Simulation summary

The (103) surface plane of Mn4Ir3Al4 (P4/mmm) was studied in DFT-r2SCAN, where its surface energy equals 2.07 J/m2.
Within DFT-r2SCAN, Co2CuGe3 (P212121) is found to have a largest atomic moment of 0.74 μB, a magnetisation of 0.12 T, a size of the spin polarisation at Fermi level of 33 % and a lead of parallel spins over the best other order of 17 meV per magnetic atom.
Cu4(SO4)Se (P-1) was studied in r²SCAN+rVV10, where its formation energy equals -0.76 eV/atom.
V5O6 (R-3) was studied in r²SCAN+U, where its formation energy equals -2.29 eV/atom.
YGa3O6 (P2/c) was studied in DFT-r2SCAN, where its density equals 5.84 g/cm³, its energy above competing phases equals 60 meV/atom and its cohesive energy equals 5.48 eV/atom.
Within DFT-r2SCAN, CoScTe (F-43m) is found to have a density of 7.05 g/cm³, an energy above competing phases of 148 meV/atom and a cohesive energy of 4.45 eV/atom.
Within DFT-r2SCAN, Sr2Y2Se5 (P-1) is found to have a density of 4.50 g/cm³, an energy above competing phases of 24 meV/atom and a cohesive energy of 4.99 eV/atom.
Within r²SCAN+rVV10, Pt2TeSe4 (P-3) is found to have a formation energy of -0.35 eV/atom.
SbICl6 (C2/m) was studied in G0W0 from r²SCAN (with r²SCAN's spin-orbit coupling added), where its calculated least direct gap by G0W0 with spin-orbit coupling equals 2.85 eV and its calculated excess of the least direct gap over the band gap by G0W0 with spin-orbit coupling equals 0.05 eV.
Within DD-r²SCANH with spin-orbit coupling, bismuth oxide (P-3m1) is found to have an excess of the least direct gap over the band gap by DD-r2SCANH of 0.49 eV.
ErY3Cu4Ge4 (P3m1) was studied in r²SCAN+rVV10, where its formation energy equals -0.78 eV/atom.
Ba2Mn2P3H (Cmcm) was studied in DFT-HSE06, where its calculated least direct gap equals 1.69 eV.
ThNi2Al3 (P6/mmm) was studied in DFT-r2SCAN, where its bulk modulus equals 132 GPa.
La3O4 (Pnma) was studied in DFT-r2SCAN, where its formation energy equals -3.44 eV/atom.
Within r²SCAN+rVV10, the (301) surface plane of lead chromate (I41/amd) (no spin) is found to have a surface energy of 0.42 J/m2.
LaMn3C (R-3m) was studied in DFT-r2SCAN, where its net magnetic moment equals 0.00 μB/atom.